Calculated properties

At the ωB97X-D3(BJ) level, the gas-phase oxidative-addition pathway from PtCl₂(CO)₂ + HI to PtHCl₂I(CO)₂ shows an I–H distance in the product (broken bond) of 2.83 Å, an I-H Mayer BO (cleaved bond, product) of 0.07, a length of the newly formed Pt–I bond in the product of 2.58 Å, a Mayer bond order of the product's new platinum–iodine bond of 0.83, a length of the newly formed Pt–H bond in the product of 1.54 Å and a Mayer bond order of the product's new platinum–hydrogen bond of 0.81. According to ωB97X-D3(BJ), the gas-phase oxidative-addition pathway from Ru(CH₂CHCHCH₂)(CO)₂ + HI to RuH(CH₂CHCHCH₂)I(CO)₂ (remark: a species has a lower, rearranged form; the path may end in a higher isomer of the product) has an I–H distance in the product (broken bond) of 4.25 Å, an I-H Mayer BO (cleaved bond, product) of 0.03, a length of the newly formed Ru–I bond in the product of 2.73 Å, a Mayer bond order of the product's new ruthenium–iodine bond of 0.84, a length of the newly formed Ru–H bond in the product of 1.59 Å and a Mayer bond order of the product's new ruthenium–hydrogen bond of 0.78. According to ωB97X-D3(BJ), the reactant complex for gas-phase oxidative addition of HI to Ru(CO)₃ to give RuHI(CO)₃ (singlet spin state) has an I–H distance (bond broken in the reaction) of 1.62 Å, a Mayer bond order of the I–H bond broken in the reaction of 0.95, a Ru–I separation for the bond created by the reaction of 2.64 Å, a Mayer bond order of the Ru–I bond formed in the reaction of 0.48, a Ru–H separation for the bond created by the reaction of 3.43 Å and a Mayer bond order of the Ru–H bond formed in the reaction of 0.00. According to ωB97X-D3(BJ), gaseous HI (name: hydrogen iodide) has an I-H internuclear distance of 1.604 Å. According to ωB97X-D3(BJ), gas-phase HI oxidative addition at the iridium center of [Ir(acac)(CO)] affording [IrH(acac)I(CO)] (acac: acetylacetonate) has an I–H distance in the product (broken bond) of 3.02 Å, an I-H Mayer BO (cleaved bond, product) of 0.04, a length of the newly formed Ir–I bond in the product of 2.58 Å, a Mayer bond order of the product's new iridium–iodine bond of 0.90, a length of the newly formed Ir–H bond in the product of 1.53 Å and a Mayer bond order of the product's new iridium–hydrogen bond of 0.96. According to ωB97X-D3(BJ), the reactant complex for gas-phase oxidative addition of HI to Co(CO)₂(NO) to give CoHI(CO)₂(NO) (singlet spin state) (remark: spin-contaminated) has an I–H distance (bond broken in the reaction) of 1.61 Å, a Mayer bond order of the I–H bond broken in the reaction of 0.96, a Co–I separation for the bond created by the reaction of 2.63 Å, a Mayer bond order of the Co–I bond formed in the reaction of 0.47, a Co–H separation for the bond created by the reaction of 3.36 Å and a Mayer bond order of the Co–H bond formed in the reaction of 0.00. According to ωB97X-D3(BJ), the reactant complex of the gas-phase oxidative addition Ir(acac) + HI → IrH(acac)I (singlet; acac: acetylacetonate) has an I–H distance (bond broken in the reaction) of 1.63 Å, a Mayer bond order of the I–H bond broken in the reaction of 0.92, an Ir–I separation for the bond created by the reaction of 2.52 Å, a Mayer bond order of the Ir–I bond formed in the reaction of 0.80, an Ir–H separation for the bond created by the reaction of 3.35 Å and a Mayer bond order of the Ir–H bond formed in the reaction of 0.04. At the ωB97X-D3(BJ) level, the transition state of the gas-phase oxidative addition RhCp + HI → RhHCpI (via the spin-triplet route) shows a length of the I-H bond being cleaved of 1.63 Å, a Mayer bond order for the I-H bond being cleaved of 0.90, a r(Rh–I) for the bond being formed of 2.66 Å, a Mayer bond order of the forming Rh-I bond of 0.51, a r(Rh–H) for the bond being formed of 2.57 Å and a Mayer bond order of the forming Rh-H bond of 0.06.